Computed values

Crystal; Symmetry; Case; Functional; Defect formation energy [eV]
TiNbMo14; Cmmm; neutral Mo vacancy (site 1 of 6), 32-atom cell, from the pure elements; PET-OMAD-S (machine-learned potential); 3.38
CaGe₂; P-3m1; neutral Ge monovacancy (V_Ge) (site 2 of 4), supercell of 36 atoms, under germanium-rich conditions; PET-OMAD-S (machine-learned potential); 2.21